Computed values

* isolated Rh atom on substrate-free 1H-MoSe2 single layer with a through-thickness Se divacancy, one Se atom missing from each face at the same lateral site: HSE06+rVV10 on r2SCAN+rVV10 geometries (remark: not checked against measurements; the saddle is unconfirmed; leaving the opening costs more) energy barrier for passing through the monolayer from the landing site 1.50 eV
* single V atom on free-standing ML 1T-PtSe2 with a top-bottom Se vacancy pair at the shortest possible separation: HSE06+rVV10 on r2SCAN+rVV10 geometries (remark: not checked against measurements; may not be converged; a trap on the path costs more to leave; leaving the opening costs more) energy barrier for passing through the monolayer from the landing site 0.53 eV